According to PBE0-D3(BJ)/SMD//B3LYP-D4, Si–Cl bond cleavage in Si(OH)3-Cl by HF in aqueous solution (3 additional explicit water molecules, 1 M etchant, direct pathway without adduct formation) (remark: this method missed its lab check) has a G(reactant complex) − G(separated reactants) at 25 °C of 12.7 kJ/mol, a Gibbs energy of activation Δ‡G with respect to the separate reactants (Si-F forms as Si-Cl breaks, transfer of 2 H, T = 25 °C) of 49.0 kJ/mol and a Gibbs free energy of the product complex relative to the separated reactants at 25 °C of -35.1 kJ/mol.
According to HSE, the point defect C_i in alpha-quartz silicon(IV) oxide (P3221) (charge -1, spin 1/2, about C1 symmetry, nucleus: O with 2 Si at 1.60 to 1.63 Å, 2.83 Å from the atom with the most spin) has a spin-up minus spin-down p occupation in the atom's PAW sphere of 0.008 electrons.
At the transition-state theory on r2SCAN+rVV10 level, one hydrogen atom on suspended graphene containing a single carbon vacancy (remark: not checked against measurements; only between two bound sites, not for getting free; leaving the opening costs more; rough, by a factor of ten or more; no tunnelling) shows a common logarithm of the rate per second of passage over the barrier through the sheet, from where it lands, at 25 °C of 4.2, a log10 of the prefactor for crossing the barrier through the sheet in s⁻¹ (from where it lands, 25 °C) of 13.2, a common logarithm of the rate per second of passage over the barrier through the sheet, from where it lands, at 400 °C of 9.3 and a log10 of the prefactor for crossing the barrier through the sheet in s⁻¹ (from where it lands, 400 °C) of 13.2.
According to TASK on r2SCAN geometries, 4H-SiC (P63mc) with In on 2.08% of the C sites (1.0×10²¹ cm⁻³) (periodic array of neutral dopants, site beside 4 Si (hexagonal), at the undoped r2SCAN lattice, site symmetry 3m, no spin-orbit coupling) (remark: not checked against measurements; another form is close in energy, and other methods may prefer it) has a band velocity relative to the undoped band's (corrected for the array's band folding, valence band, at the level that one hole per dopant would reach) of 0.82, a surviving spectral weight of the unfolded band (VB, at the energy for 1 hole/dopant) of 78 %, a share of the band on In (valence band, at the level that one hole per dopant would reach) of 0.7 % and a share of the band on the replaced atom before doping (valence band, at the level that one hole per dopant would reach) of 1.6 %.
According to r2SCAN+rVV10, a 2-atom In cluster on Ru(0001), with a full layer of H in fcc hollows (most stable cluster geometry obtained, surface reaction not included) (remark: this method missed its lab check) has a cluster binding energy per atom vs. separated adatoms on the surface (positive = bound) of 0.02 eV, an energy to remove one atom from the cluster as an isolated adatom of 0.04 eV and an E_bind per atom, free-atom reference (positive = stable) of 2.58 eV.
According to RPBE on rescaled r2SCAN geometries, a substrate-free layer, 1.17 nm thick, parallel to the (001) plane of tetragonal moly disilicide (I4/mmm) (9 atomic planes, both surfaces ending in Si 1.29 Å above the adjacent Mo plane as cut, ordered Cl overlayer adsorbed on the upper surface at a coverage of 9.7 atoms nm⁻²) has a DOS at E_F per conductor atom of 0.339 states/(eV atom).
At the RPBE//rev-vdW-DF2 level, the RhCl(CO)2* + O* → RhCl(CO)* + CO2* step on the (211) surface of Rh (remark: this method puts whole depositions too far uphill) shows an energy of reaction with all species adsorbed separately of 0.44 eV.
According to RPBE on r2SCAN+rVV10 geometries, one Au atom on a free-standing h-BN sheet, one layer thick, with a 21.8° grain boundary built from 5-7 dislocation cores with B-B bonds (remark: the same calculation in r2SCAN+rVV10 missed its lab check) has an adsorption energy at the most stable site, relative to the isolated atom (positive = bound) of 0.81 eV, an E_TS (through-sheet penetration, free atom = 0) of 3.75 eV, a relative energy of the deepest site (zero: adatom on pristine sheet) of -1.00 eV and a transition-state energy for passing through the sheet, relative to an adatom on the pristine sheet of 3.56 eV.
At the PBE0-D3(BJ)//ωB97X-D3(BJ) level, the gas-phase dissociation dmamp → (CH3)2NCH2C(O)CH3 + CH3 (parent molecule: 1-dimethylamino-2-methyl-2-propoxyl radical) (remark: not checked against measurements) shows an energy required to break the bond at T = 0 K of 0.34 eV.
According to r2SCAN+rVV10, pseudomorphic Ta on Au(111) (3 monolayers) has a work function, φ of 5.10 eV, a minimum first-layer–substrate Au distance of 2.85 angstrom, a mean Bader charge per first-layer atom of 0.38 e, a magnitude of the Hirshfeld spin moment per top-layer atom of 0.00 μB and a surface-layer d-band centre with respect to the Fermi level of 1.23 eV.
At the HSE06 on r2SCAN geometries level, an O atom (neighbours Ga at 1.85 Å (which has 3 O), Zn at 2.01 Å (4 O), Zn at 2.04 Å (4 O), Zn at 2.12 Å (5 O); 3.21 Å from the defect) at an O vacancy (charge +1; the missing O was bonded to 2 In, 1 Ga and 1 Zn; nearest metals Ga at 1.7 Å, In at 2.4 Å, Zn at 2.6 Å, In at 2.8 Å and Zn at 3.2 Å) in amorphous InGaZnO4 (remark: not checked against measurements; a learned potential made the glass; this form is never the stable one in HSE06) shows a ¹⁷O isotropic hfcc of -48.1 MHz, a principal value of A(¹⁷O) with the smallest magnitude of -38.8 MHz, a principal ¹⁷O hyperfine coupling constant of intermediate magnitude of -39.3 MHz and a largest-magnitude ¹⁷O A-tensor principal component of -66.3 MHz.
At the transition-state theory on ωB97M-V//PBE0-D3(BJ) level, the gas-phase reaction MoO(OiPr)4 → MoO(OH)(OiPr)3 + propene (remark: not checked against measurements) shows a log10[k∞(200 °C)/s⁻¹] of -10.1, a log10[k∞(300 °C)/s⁻¹] of -5.9 and a log10[k∞(400 °C)/s⁻¹] of -2.9.
According to HSE, S_Ge–Sb_Ge in diamond-cubic germanium (Fd-3m) (trigonal C_3v center with net charge +1, cell parameters taken from experiment) has a S–Ge separation averaged over 3 neighbours of the defect's sulfur atom (64-site supercell, single-k-point sampling) of 2.387 angstrom.
At the r²SCAN level, a free-standing [111] NW (diameter 0.43 nm) of cubic ruthenium monosilicide (Pm-3m) (6 atoms/cell, cell formula Ru3Si3) (remark: magnetic here, unlike the bulk, perhaps spuriously) shows a N(E_F) of 0.568 states/(eV atom).
At the PBE0-D3(BJ)//ωB97X-D3(BJ) level, gaseous GeHBr (name: bromogermylene) (remark: not checked against measurements) shows an adiabatic ionization potential of 9.10 eV, an electron affinity at the fixed neutral geometry of 1.26 eV, an adiabatic electron affinity (EA_a) of 1.44 eV and an anion VDE of 1.55 eV.
At the r2SCAN on HSE06 geometries level, the point defect As_N in w-aluminium nitride (charge +1, spin 1/2, about C3v symmetry, nucleus: N with 4 Al at 1.85 to 1.90 Å, 3.1 Å from the atom with the most spin, mean of 3 alike) (remark: in a test radical the isotropic part was over 25% off the all-electron value) shows a ¹⁴N isotropic hyperfine coupling constant of 9.98 MHz and an axial part b of the ¹⁴N hyperfine interaction (A∥ = a_iso + 2b) of 3.86 MHz.